First-principles data

Sr2Pd(100) (No. 140) (t_film = 3.7 Å) was studied in r2SCAN+D3(BJ)-ATM, where its surface energy equals 0.65 J/m².

Within r²SCAN, neutral V_{Ag} (next to 6 Ag and 6 Al) in Ag4Al3 (No. 71) (simulation box of 35 atoms) is found to have a density of states within about 0.4 eV of the Fermi level of 0.273 states/eV per atom.

Fe2TlSe2(100) (No. 139) (t_film = 3.6 Å) was studied in GGA-PBEsol, where its magnetic moment equals 1.13 μB per atom.

The (100) surface of RhNi3 (I4/mmm) (7.1 Å film) was studied in vdW-DF2, where its density of states within about 0.2 eV of the Fermi level equals 1.829 states/eV per atom, its spin polarisation near the Fermi level equals -39.84 % and its largest spin moment on one atom equals 0.772 μB.

TiPd2Zn3(110) (No. 99) (t_film = 4.5 Å) was studied in r²SCAN, where its mean distance to the nearest neighbour equals 2.579 Å, its distance between the film's outermost nuclei equals 2.718 Å and its shortest distance between two atoms equals 2.526 Å.

Within r2SCAN+D4, neutral V_{O} (next to 2 Mg and 4 Zn) in MgZn3O4 (No. 11) (32-atom supercell, referenced to the pure elements) is found to have a formation energy of 5.44 eV.

Neutral V_{Ca} in Ca2Pt3Cu (No. 166) (simulation box of 24 atoms) was studied in HSE06, where its density of states within about 0.4 eV of the Fermi level equals 0.365 states/eV per atom.

Ta3W4Mo2(0001) (No. 164) (t_film = 16.5 Å) was studied in r²SCAN, where its work function equals 3.69 eV.

La3GaSi (No. 11) was studied in GGA-PBEsol, where its formation energy equals -0.55 eV per atom.

Cr_{Mo} in WMoS2Te2 (No. 160) (1 out of 4) was studied in GGA-PBEsol (remark: doubtful), where its net spin moment of the cell equals 0.222 μB and its largest spin moment on one atom equals 0.944 μB.

Within r²SCAN, IrAl2(001) (No. 63) (t_film = 23.1 Å) is found to have a work function of 4.20 eV.

VMoSi(10-10) (No. 189) (t_film = 23.0 Å) was studied in LDA, where its density of states within about 0.2 eV of the Fermi level equals 0.630 states/eV per atom.

A neutral Se vacancy (site 4 of 5) in NbW3S3Se5 (Pm) (24-atom cell) was studied in optB88-vdW (remark: doubtful: the average over energy may be far from the value at the Fermi level itself, and can even change the other way), where its density of states within about 0.4 eV of the Fermi level equals 0.203 states/eV per atom.

TiNbMoCo(100) (No. 44) (t_film = 6.4 Å) was studied in GGA-PBEsol, where its density of states within about 0.2 eV of the Fermi level equals 1.401 states/eV per atom, its spin polarisation near the Fermi level equals -1.10 % and its largest spin moment on one atom equals 0.705 μB.

Within optB88-vdW, the (001) surface of FePdSb4 (P21/c) (9.6 Å film) (remark: doubtful: it includes the strain energy of another functional's geometry) is found to have a surface energy of 0.74 J/m².

Within GGA-PBEsol, Ga_{Sn} in ZrSnS3Se (No. 44) (1 out of 4) is found to have a substitution energy of 0.18 eV.

Nb4Pt5 (No. 139) was studied in PET-OMat-S (machine-learned potential), where its shear modulus (Hill average) equals 78.38 GPa, its Young's modulus (Hill average) equals 209.9 GPa, its elastic constant C11 equals 313.2 GPa, its elastic constant C12 equals 156.4 GPa, its elastic constant C13 equals 185.4 GPa and its elastic constant C33 equals 276.0 GPa.

Within MS-B86bl, LaRhAsF(100) (No. 129) (t_film = 12.0 Å) (remark: doubtful: it includes the strain energy of another functional's geometry) is found to have a surface energy of 0.85 J/m².

BSi2P (I-42d) was studied in vdW-DF3-opt2, where its theoretical band gap equals 0.35 eV.

Al2In2PAsSb2 (Amm2) was studied in r2SCAN+rVV10, where its electron effective mass equals 0.13 electron masses.

BaIrPdIn2 (No. 129) was studied in rMS-RPBEl, where its density of states within about 0.4 eV of the Fermi level equals 0.545 states/eV per atom.

In substituting for Sn in Rh7Sn (Fm-3m) (1 in 4) was studied in GGA-PBEsol, where its density of states within about 0.4 eV of the Fermi level equals 1.091 states/eV per atom.

A sheet of HfSe5 (Cmcm) (1 layer) was studied in BEEF-vdW, where its formation energy equals -0.60 eV per atom.

Within LDA, a two-dimensional structure of yttrium(III) bromide (No. 148) (number of layers: 4) is found to have a theoretical smallest direct gap of 3.822 eV.

IrRhP4 (No. 7) was studied in LDA, where its formation energy equals -0.79 eV per atom.

A neutral B interstitial in Ru2CuAl3 (P4/nmm) (24-atom cell) was studied in HSE12, where its density of states within about 0.4 eV of the Fermi level equals 0.238 states/eV per atom.

Within r²SCAN, the (110) surface of GdCrO4 (I41/amd) (10.1 Å film) (remark: doubtful: it includes the strain energy of another functional's geometry) is found to have a surface energy of 0.76 J/m².

AgCu2PS4 (No. 31) was studied in HSE06, where its volume equals 18.8 Å³ per atom.

Within r2SCAN+SOC, TiMo5IrAg (No. 25) is found to have a density of states within about 0.4 eV of the Fermi level of 0.925 states/eV per atom.

Within PBEsol+DMFT, a neutral Ni vacancy in Co4NiCu3 (R-3m) (32-atom cell) is found to have a largest lasting moment of a d shell in the paramagnet of 1.068 μB and a largest instantaneous moment of a d shell of 1.673 μB.

Within r²SCAN, Se substituting for O in Cu6ZnO8 (I4/mmm) (1 in 16) is found to have a substitution energy of 2.77 eV.

Within GGA-PBEsol, Sc3In2AlN6 (P2/m) is found to have a bulk modulus of 203 GPa.